DFT results

scandium tungsten oxide (Sc₂WO₆) in No. 136 / DFT-r2SCAN / largest eigenvalue of κ_lat (r2SCAN, phonon BTE, T = 300 K) 10.46 W/m·K
MgZnTe2 in I-42d, temperature: 300 / r2SCAN+rVV10 / largest eigenvalue of κ_lat (r2SCAN, phonon BTE, T = 300 K) 11.84 W/m·K / isotopically pure average lattice thermal conductivity at 300 K (r2SCAN, BTE) 12.06 W/m·K / r2SCAN BTE 4ph share of heat-carrying phonon scattering at T = 300 K 19.7 % / Λ50 at 300 K (phonon BTE, r2SCAN) 351.5 nm / lattice contribution to the thermal conductivity along a at 300 K (Boltzmann transport, r2SCAN functional) 11.63 W/m·K / r2SCAN lattice thermal conductivity κL in the b direction at 300 K from the phonon Boltzmann equation 11.63 W/m·K
Ga2Si2O7 in P21/c / DFT-r2SCAN / largest eigenvalue of κ_lat (r2SCAN, phonon BTE, T = 300 K) 11.45 W/m·K
sodium orthotellurate in No. 148 / DFT-r2SCAN / largest eigenvalue of κ_lat (r2SCAN, phonon BTE, T = 300 K) 4.57 W/m·K
Zn₂SnSiP₄ in No. 82 / DFT-r2SCAN / largest eigenvalue of κ_lat (r2SCAN, phonon BTE, T = 300 K) 28.85 W/m·K
Sr4Ta2O9 in P-3c1 / DFT-r2SCAN / largest eigenvalue of κ_lat (r2SCAN, phonon BTE, T = 300 K) 2.08 W/m·K
magnesium cadmium telluride (MgCd₂Te₃) in No. 9 / r2SCAN+rVV10 / largest eigenvalue of κ_lat (r2SCAN, phonon BTE, T = 300 K) 3.82 W/m·K
mercuric tungstate in No. 13 / DFT-r2SCAN / largest eigenvalue of κ_lat (r2SCAN, phonon BTE, T = 300 K) 3.97 W/m·K
cadmium thioindate in No. 227 / r2SCAN+rVV10 / largest eigenvalue of κ_lat (r2SCAN, phonon BTE, T = 300 K) 6.18 W/m·K
Ga₂SiSe in No. 122 / r2SCAN+rVV10 / largest eigenvalue of κ_lat (r2SCAN, phonon BTE, T = 300 K) 13.00 W/m·K
Al2SiS in I-42d / DFT-r2SCAN / largest eigenvalue of κ_lat (r2SCAN, phonon BTE, T = 300 K) 24.17 W/m·K
Ca₂Ge₃O₈ in No. 12 / DFT-r2SCAN / largest eigenvalue of κ_lat (r2SCAN, phonon BTE, T = 300 K) 10.06 W/m·K
olivine-type dicalcium germanate / DFT-r2SCAN / largest eigenvalue of κ_lat (r2SCAN, phonon BTE, T = 300 K) 8.06 W/m·K
chalcopyrite magnesium silicon diphosphide / r2SCAN+rVV10 / largest eigenvalue of κ_lat (r2SCAN, phonon BTE, T = 300 K) 25.86 W/m·K
MgZnTeSe in R3m / r2SCAN+rVV10 / largest eigenvalue of κ_lat (r2SCAN, phonon BTE, T = 300 K) 14.95 W/m·K
scandium orthoaluminate perovskite / DFT-r2SCAN / largest eigenvalue of κ_lat (r2SCAN, phonon BTE, T = 300 K) 12.66 W/m·K / r2SCAN isotope effect P = (κ_pure − κ_nat)/κ_nat on the lattice thermal conductivity at 300 K 0.26 %
beta-B2O3 in Cmc21, temperature: 300 / DFT-r2SCAN / largest eigenvalue of κ_lat (r2SCAN, phonon BTE, T = 300 K) 117.49 W/m·K / isotopically pure average lattice thermal conductivity at 300 K (r2SCAN, BTE) 112.42 W/m·K / r2SCAN BTE 4ph share of heat-carrying phonon scattering at T = 300 K 2.2 % / Λ50 at 300 K (phonon BTE, r2SCAN) 163.9 nm / lattice contribution to the thermal conductivity along a at 300 K (Boltzmann transport, r2SCAN functional) 117.49 W/m·K / r2SCAN lattice thermal conductivity κL in the b direction at 300 K from the phonon Boltzmann equation 98.41 W/m·K; vs experiment: B2O3 (amorphous): thermal conductivity 0.58 W/(m K) (300 K)
Ga2SbAs in I-42d / r2SCAN+rVV10 / largest eigenvalue of κ_lat (r2SCAN, phonon BTE, T = 300 K) 22.80 W/m·K
calcium cadmium oxide (Ca₂CdO₃) in No. 164 / DFT-r2SCAN / largest eigenvalue of κ_lat (r2SCAN, phonon BTE, T = 300 K) 9.57 W/m·K
ordered In₁.₅Ga₀.₅O₃ in No. 148 / DFT-r2SCAN / largest eigenvalue of κ_lat (r2SCAN, phonon BTE, T = 300 K) 12.45 W/m·K
chalcopyrite magnesium silicon arsenide in No. 122 / DFT-r2SCAN / largest eigenvalue of κ_lat (r2SCAN, phonon BTE, T = 300 K) 21.49 W/m·K
Cd3BeO4 in I-42m / DFT-r2SCAN / largest eigenvalue of κ_lat (r2SCAN, phonon BTE, T = 300 K) 7.08 W/m·K / r2SCAN isotope effect P = (κ_pure − κ_nat)/κ_nat on the lattice thermal conductivity at 300 K 1.7 %
ordered Mg₀.₇₅Hg₀.₂₅Te in No. 121, temperature: 300 / r2SCAN+rVV10 / largest eigenvalue of κ_lat (r2SCAN, phonon BTE, T = 300 K) 1.96 W/m·K / isotopically pure average lattice thermal conductivity at 300 K (r2SCAN, BTE) 1.93 W/m·K / r2SCAN BTE 4ph share of heat-carrying phonon scattering at T = 300 K 25.4 % / Λ50 at 300 K (phonon BTE, r2SCAN) 59.5 nm / lattice contribution to the thermal conductivity along a at 300 K (Boltzmann transport, r2SCAN functional) 1.96 W/m·K / r2SCAN lattice thermal conductivity κL in the b direction at 300 K from the phonon Boltzmann equation 1.96 W/m·K
BaMo₂O₄(PO₄)₂ in No. 14 / DFT-r2SCAN / largest eigenvalue of κ_lat (r2SCAN, phonon BTE, T = 300 K) 3.24 W/m·K
ZnGa4As4S in R3m / r2SCAN+rVV10 / largest eigenvalue of κ_lat (r2SCAN, phonon BTE, T = 300 K) 24.66 W/m·K
thorium tellurite in No. 14 / DFT-r2SCAN / largest eigenvalue of κ_lat (r2SCAN, phonon BTE, T = 300 K) 1.72 W/m·K
NdYI3 in C2/m / r2SCAN+rVV10 / largest eigenvalue of κ_lat (r2SCAN, phonon BTE, T = 300 K) 3.19 W/m·K
Zn2Ge2As3P in C2 / DFT-r2SCAN / largest eigenvalue of κ_lat (r2SCAN, phonon BTE, T = 300 K) 19.67 W/m·K
scandium chromium oxide (Sc₃CrO₆) in No. 148, temperature: 300 / DFT-r2SCAN (remark: without scattering by spins) / largest eigenvalue of κ_lat (r2SCAN, phonon BTE, T = 300 K) 19.52 W/m·K / isotopically pure average lattice thermal conductivity at 300 K (r2SCAN, BTE) 18.83 W/m·K / lattice contribution to the thermal conductivity along a at 300 K (Boltzmann transport, r2SCAN functional) 19.52 W/m·K / r2SCAN lattice thermal conductivity κL in the b direction at 300 K from the phonon Boltzmann equation 19.52 W/m·K / lattice thermal conductivity κL in the c direction at 300 K from the phonon BTE with the r2SCAN functional 17.35 W/m·K
CdZnGe₂P₄ in No. 82 / DFT-r2SCAN / largest eigenvalue of κ_lat (r2SCAN, phonon BTE, T = 300 K) 19.38 W/m·K
orthorhombic NaTaO3 in Pnma / DFT-r2SCAN / largest eigenvalue of κ_lat (r2SCAN, phonon BTE, T = 300 K) 4.66 W/m·K
Cu2ZnGeTe2Se2 in C2 / r2SCAN+rVV10 / largest eigenvalue of κ_lat (r2SCAN, phonon BTE, T = 300 K) 7.35 W/m·K